DFT results

zincblende Si0.5Ge0.5, complex of the F interstitial and P substituting for Si, ordered alloy, charge state 0, Cs symmetry | HSE06 at r2SCAN's lattice | bond length r(F–Si) at the defect centre (64-site cell, one-point Brillouin-zone sampling) 1.810 angstrom | mean bond length d_P–Ge from the defect P to its 4 nearest Ge atoms (64-atom host supercell, 1×1×1 k-mesh) 2.426 angstrom